When an O atom (bonded to 1 In, 1 Ga and 2 Zn; 3.41 Å from the defect) at an O vacancy with one H 2.2 Å away (charge -1; as H on metal; the missing O was bonded to 1 In, 1 Ga and 2 Zn; the metals nearest to the vacant site are Ga at 1.7 Å, Zn at 1.8 Å, Zn at 2.3 Å, In at 2.4 Å and Zn at 2.9 Å) in a-InGaZnO₄ cooled at a rate of 3 × 10¹² K/s is calculated with r2SCAN (remark: such values missed their lab check; a learned potential made the glass; metals trap two of the electrons, and in HSE06 such forms are almost never as stable as charge +1), the quadrupole coupling C_Q of ¹⁷O is 1.91 MHz and the field-gradient asymmetry η is 0.59.
When an isolated Al adatom at an Ag-alloyed B-type step edge on Al(111) (Ag in alternate edge sites) is calculated with r²SCAN+rVV10 (remark: the adatom is metastable, as it's lower once it enters or rearranges the surface; the added element's arrangement is assumed), the energy at the step's foot relative to the terrace is -0.658 eV.